Calculations on Cu2Au3Ga2 intermetallic (#12) with r2SCAN yield an EFG tensor eigenvalue Vzz for Cu of -2.03 ×10²¹ V/m², a Cu-site field-gradient asymmetry parameter of 0.12, an unsigned quadrupole coupling constant (QCC) of Cu of 10.8 MHz, a frequency of the uppermost Cu NQR line of 5.42 MHz, an EFG tensor eigenvalue Vzz for Ga of -7.44 ×10²¹ V/m² and a Ga-site field-gradient asymmetry parameter of 0.05.